According to anisotropic Eliashberg theory in r²SCAN, Ti3AlO [Cmcm] has a Tc within anisotropic Migdal-Eliashberg theory at the r2SCAN level of 0.5 K.